Simulation summary

Crystal & Case & Theory & Remark & C_Q(¹⁷O) [MHz] & η_Q \\
\hline
low-density a-InGaZnO₄ (ρ = 4.75 g/cm³) & O atom (bonded to 3 In and 1 Zn at 1.99 to 2.19 Å), quenched sample no. 6, free of defects & r2SCAN & such values missed their lab check; a learned potential made the glass & 2.74 & 0.34 \\